DFT results

| formula | space group | method | E_f [eV per atom] |
|---|---|---|---|
| RaHgSe | P4/nmm, #129 | r2SCAN+rVV10 | -1.39 |